Calculated properties

- α-cristobalite SiO₂(101) slab with single (Q3) silanols at a coverage of 4.9 nm⁻², surface O atom (bonded to Si, and to Co of the adsorbate; 0.3 Å below the adsorbate-free surface's top heavy atom) beside the adsorbed product of the step O-Co(C5H5)* + H2O2 → O-Co(OOH)* + CpH (earlier: CoCp2 binds at O-H and loses Cp as CpH), adsorbed at an areal density of 0.61/nm²: r2SCAN ΔSCF on r2SCAN+rVV10 geometries (remark: its lab check passed, but had no case like this; the product may have lower forms) O 1s binding energy (referenced to the vacuum level of the adsorbate-free surface, calibrated to one measured line) 536.18 eV, O 1s CLS relative to the substrate component -1.79 eV, O 1s initial-state shift vs. the substrate line -1.17 eV, final-state term of ΔEB(O 1s) relative to the substrate peak -0.62 eV